hexagonal La3AuGeSe7 in P63, at T = 600 K / r2SCAN+rVV10 / median free path ℓ of the phonons that carry heat: 19 nm / thermal-conductivity-weighted median phonon group velocity: 1.9 km s⁻¹ / τ_median of heat-conducting phonons: 10 ps
tetragonal La2Hf2O5Te2 in I4/mmm, at T = 600 K / r2SCAN+rVV10 / median free path ℓ of the phonons that carry heat: 18 nm / thermal-conductivity-weighted median phonon group velocity: 2.2 km s⁻¹ / τ_median of heat-conducting phonons: 8.0 ps
hexagonal K6MnSe4 in P63mc, at T = 300 K / r2SCAN+rVV10 / median free path ℓ of the phonons that carry heat: 17 nm / thermal-conductivity-weighted median phonon group velocity: 1.7 km s⁻¹ / τ_median of heat-conducting phonons: 10 ps
BaSr3S4 in Cmmm, at 600 K / r2SCAN+rVV10 / median free path ℓ of the phonons that carry heat: 34 nm / thermal-conductivity-weighted median phonon group velocity: 2.4 km s⁻¹ / τ_median of heat-conducting phonons: 12 ps
tetragonal Ag2MgSnS4 in I-4, at T = 300 K / r2SCAN / median free path ℓ of the phonons that carry heat: 17 nm / thermal-conductivity-weighted median phonon group velocity: 1.6 km s⁻¹ / τ_median of heat-conducting phonons: 10 ps
monoclinic SrFe3(P2O7)2 in P21/c, at T = 300 K / r2SCAN+U / median free path ℓ of the phonons that carry heat: 26 nm / thermal-conductivity-weighted median phonon group velocity: 3.1 km s⁻¹ / τ_median of heat-conducting phonons: 7.3 ps
monoclinic RbAgZrSeS2 in P21/m, at T = 300 K / r2SCAN+rVV10 / median free path ℓ of the phonons that carry heat: 29 nm / thermal-conductivity-weighted median phonon group velocity: 2.1 km s⁻¹ / τ_median of heat-conducting phonons: 14 ps
β-Cu3V2O8, at T = 600 K / r2SCAN / median free path ℓ of the phonons that carry heat: 23 nm / thermal-conductivity-weighted median phonon group velocity: 3.2 km s⁻¹ / τ_median of heat-conducting phonons: 5.9 ps
tetragonal CaAlGeF in P4/nmm, at T = 300 K / r2SCAN / median free path ℓ of the phonons that carry heat: 10 nm / thermal-conductivity-weighted median phonon group velocity: 2.6 km s⁻¹ / τ_median of heat-conducting phonons: 4.4 ps
NbS3-I, at T = 600 K / r2SCAN+rVV10 / median free path ℓ of the phonons that carry heat: 26 nm / thermal-conductivity-weighted median phonon group velocity: 2.9 km s⁻¹ / τ_median of heat-conducting phonons: 8.1 ps
tetragonal Cu2InGaTe4 in I-4, at T = 300 K / r2SCAN+rVV10 / median free path ℓ of the phonons that carry heat: 160 nm / thermal-conductivity-weighted median phonon group velocity: 1.9 km s⁻¹ / τ_median of heat-conducting phonons: 77 ps
SrSi2O5 in Cmce, at 600 K / r2SCAN / median free path ℓ of the phonons that carry heat: 6.5 nm / thermal-conductivity-weighted median phonon group velocity: 3.6 km s⁻¹ / τ_median of heat-conducting phonons: 2.0 ps
CaAs2O6 in P-31m, at 600 K / r2SCAN / median free path ℓ of the phonons that carry heat: 14 nm / thermal-conductivity-weighted median phonon group velocity: 3.7 km s⁻¹ / τ_median of heat-conducting phonons: 4.0 ps
hexagonal NaSrAs in P-62m, at T = 300 K / r2SCAN+rVV10 / median free path ℓ of the phonons that carry heat: 21 nm / thermal-conductivity-weighted median phonon group velocity: 2.3 km s⁻¹ / τ_median of heat-conducting phonons: 9.1 ps
BaSn2S5 in Pccn, at 600 K / r2SCAN+rVV10 / median free path ℓ of the phonons that carry heat: 12 nm / thermal-conductivity-weighted median phonon group velocity: 2.0 km s⁻¹ / τ_median of heat-conducting phonons: 5.9 ps
NiTi2O5 in C2/c, at 600 K / r2SCAN+U / median free path ℓ of the phonons that carry heat: 15 nm / thermal-conductivity-weighted median phonon group velocity: 3.9 km s⁻¹ / τ_median of heat-conducting phonons: 3.2 ps
tetragonal NiCoRhO4 in P4122, at T = 600 K / r2SCAN+U / median free path ℓ of the phonons that carry heat: 47 nm / thermal-conductivity-weighted median phonon group velocity: 3.2 km s⁻¹ / τ_median of heat-conducting phonons: 12 ps
orthorhombic Zn2VO4 in Imma, at T = 300 K / r2SCAN+U / median free path ℓ of the phonons that carry heat: 53 nm / thermal-conductivity-weighted median phonon group velocity: 3.3 km s⁻¹ / τ_median of heat-conducting phonons: 13 ps
monoclinic CoVO4 in C2/m, at T = 300 K / r2SCAN+U / median free path ℓ of the phonons that carry heat: 68 nm / thermal-conductivity-weighted median phonon group velocity: 4.0 km s⁻¹ / τ_median of heat-conducting phonons: 15 ps
monoclinic Na3Co2SbO6 in C2/m, at T = 600 K / r2SCAN+U / median free path ℓ of the phonons that carry heat: 12 nm / thermal-conductivity-weighted median phonon group velocity: 3.5 km s⁻¹ / τ_median of heat-conducting phonons: 3.2 ps
spinel CdRh2O4, at T = 300 K / r2SCAN / median free path ℓ of the phonons that carry heat: 120 nm / thermal-conductivity-weighted median phonon group velocity: 2.8 km s⁻¹ / τ_median of heat-conducting phonons: 39 ps
monoclinic Eu2GeOsO8 in C2, at T = 600 K / r2SCAN / median free path ℓ of the phonons that carry heat: 12 nm / thermal-conductivity-weighted median phonon group velocity: 2.5 km s⁻¹ / τ_median of heat-conducting phonons: 4.1 ps
monoclinic Ca3P3N7 in P2/c, at T = 300 K / r2SCAN / median free path ℓ of the phonons that carry heat: 2.5 nm / thermal-conductivity-weighted median phonon group velocity: 3.1 km s⁻¹ / τ_median of heat-conducting phonons: 0.91 ps
monoclinic CuAs2O6 in C2/m, at T = 600 K / r2SCAN / median free path ℓ of the phonons that carry heat: 16 nm / thermal-conductivity-weighted median phonon group velocity: 3.9 km s⁻¹ / τ_median of heat-conducting phonons: 3.9 ps